Simulation summary

| crystal | symmetry | theory | energy of formation [eV/atom] |
|---|---|---|---|
| TaW2Si6 | C2/m, monoclinic | GGA-PBEsol | -0.47 |
| Nb4C5 | I4/m, tetragonal | GGA-PBEsol | -0.07 |